crystal	symmetry	case	functional	result
Ta5MoC6	C2/m, No. 12	+1.8% shear, axes [010] and [001]	LAK	density of states within about 0.4 eV of the Fermi energy 0.319 states/eV per atom
Co2PBr	P-6m2, No. 187	-	rev-vdW-DF2	density of states within about 0.4 eV of the Fermi energy 0.888 states/eV per atom; degree of spin polarisation around E_F -40.42 %; largest single-site spin moment (m_max) 1.893 μ_B